Crystal  Space group  Case  Functional  Remark  Result
Ti4Ge3N8  R-3m  -  r²SCAN  the magnetic order is undecided  magnetic moment 0.0 μB per atom
palladium iridium sulfide (Pd7IrS8)  P-4  -  r²SCAN  -  modulus of rigidity 36 GPa; Young's modulus (Y) 100 GPa
hafnium nitride (Hf3N)  R-3m  -  r²SCAN  -  mass density 13.25 g/cm^3; energy relative to competing phases 79 meV per atom; cohesive energy Ec 6.94 eV per atom; total density of states (TDOS) at EF 0.83 per eV per atom
strontium lead molybdenum oxide (SrPbMo2O8)  I-4  -  r2SCAN+rVV10  -  bulk modulus K 79 GPa
Rb2PdGeO4  P4_2/m  -  HSE06  -  computed VBM–CBM gap 3.2 eV
TlBO2  R-3c  -  r2SCAN+rVV10  -  bulk modulus K 40 GPa
Pd3Au6Sn intermetallic  Cmmm  (131) facet  r2SCAN+rVV10  -  work function φ 5.0 eV
barium iridium oxide (Ba3IrO6)  P2_1/c  -  r²SCAN  -  largest local moment 1.21 μ_B; saturation magnetization 0.00 T; lowest energy among non-FM spin configurations, referenced to FM -16 meV per magnetic atom
α-ZnSO4  -  -  HSEsol  -  computed VBM–CBM gap 6.3 eV
MgCdAs4  F222  -  G0W0 from r2SCAN (with r2SCAN's spin-orbit coupling added)  -  computed direct QP gap (G₀W₀+SOC) 1.58 eV; computed energy of the minimum direct gap above Eg in G₀W₀ with SO coupling 0.00 eV
Ba3GeO  P4_2/nmc  -  r2SCAN+rVV10  -  magnetic moment 0.0 μB per atom
Hf3GeO8(100) slab  P-43m  -  r²SCAN  -  surface energy γ 1.6 J/m²
KNbTeO6  P41  -  r²SCAN  -  magnetic moment 0.0 μB per atom
RaB2O4  R-3  -  r2SCAN+rVV10  -  E_f -2.9 eV per atom
actinium iridium selenide (AcIrSe3)  Pnma  elements: metals  r²SCAN  -  lowest E_f (antisite pair) 3.74 eV
Y2AgGa intermetallic  Fm-3m  -  r²SCAN  -  bulk modulus K 73 GPa